| crystal | symmetry | functional | result |
|---|---|---|---|
| cubic Cl8Cs6Mg | Fm-3m | r2SCAN+rVV10 | electrons per atom (filled shells, Cs 5p) 6.0; band centre from the valence band top (filled shells, Cs 5p) -6.14 eV; electrons per atom (filled shells, Cl 3p) 5.8; band centre from the valence band top (filled shells, Cl 3p) -0.67 eV |
| BaMn2(PO4)2 | C2 | r2SCAN+U | electrons per atom (filled shells, Ba 5p) 6.0; band centre from the valence band top (filled shells, Ba 5p) -11.57 eV; electrons per atom (filled shells, Mn 3d) 5.2; band centre from the valence band top (filled shells, Mn 3d) -2.28 eV; electrons per atom (filled shells, P 3p) 1.0; band centre from the valence band top (filled shells, P 3p) -6.18 eV |